DFT results

V₂W [#12] was studied in SevenNet-l3i5 (machine-learned potential), where its volume equals 14.3 A^3/atom.